Simulation summary

Li6CoCl8 (Fm-3m)
functional: r2SCAN+U
formation energy: -1.86 eV atom⁻¹

CaGeSeO6 (P312, #149)
functional: r²SCAN
elastic stiffness constant C11: 310 GPa
elastic stiffness constant C12: 123 GPa
elastic stiffness constant C13: 59.0 GPa
elastic stiffness constant C33: 153 GPa
elastic stiffness constant C44: 52.5 GPa
elastic stiffness constant C15: -21.0 GPa

stannite-type Cu2ZnSiSe4
functional: r²SCAN
longitudinal piezoelectric e constant maximised over direction: 0.00 C/m2
maximum longitudinal piezoelectric strain coefficient: 0.1 pC/N
max. shear d coefficient: 0.3 pC/N
abs(dh): 0.0 pC/N
maximum longitudinal piezoelectric voltage coefficient g33*: 0.5 mV m/N
highest electromechanical coupling constant K² (thickness mode): 0.0 %

BiInS2 (C2/m, #12), n-type conduction
functional: HSE06+SOC
thermoelectric power at 900 K and a carrier density of 1e+18 cm⁻³: 23 μV/K
thermoelectric power at 900 K and a carrier density of 1e+19 cm⁻³: 21 μV/K
thermoelectric power at 900 K and a carrier density of 1e+20 cm⁻³: 4 μV/K
thermoelectric power at 900 K and a carrier density of 1e+21 cm⁻³: -74 μV/K